First-principles data

1. Ag$_6$RbCsTe$_4$ (C2/m), -1.6% strain applied along the [001] axis: LDA (remark: doubtful: the result may have an error that comes from the set-up or the analysis) hole mass (harmonic mean over directions) 0.553 m_e
2. SbGaO$_3$ (Cm): r²SCAN hole mass (harmonic mean over directions) 1.442 m_e, median energy of the optical transitions 7.415 eV
3. VSc$_2$AsO$_8$ (I-4), +1% strain applied along the [001] axis: HSE06 (remark: doubtful) hole mass (harmonic mean over directions) 2.495 m_e
4. CdI2-type SiS$_2$, strained +6.75% in shear between [0001] and [11-20]: r²SCAN hole mass (harmonic mean over directions) 0.527 m_e
5. C$_{14}$H$_4$Cl$_6$N$_4$ (P-1): optPBE-vdW (remark: doubtful) hole mass (harmonic mean over directions) 4.341 m_e
6. C$_4$O$_2$Se$_4$ (P2$_1$/c), under biaxial strain of +1.5% in the (010) plane: PBEsol+D3(BJ) hole mass (harmonic mean over directions) 4.427 m_e
7. stannite-type InMn$_2$CuSe$_4$ (I-42m): PBEsol hole mass (harmonic mean over directions) 2.701 m_e, largest spin moment on one atom 4.001 μB
8. MnNa$_2$F$_6$ (P-31m): MGGAC (remark: doubtful) hole mass (harmonic mean over directions) 5.918 m_e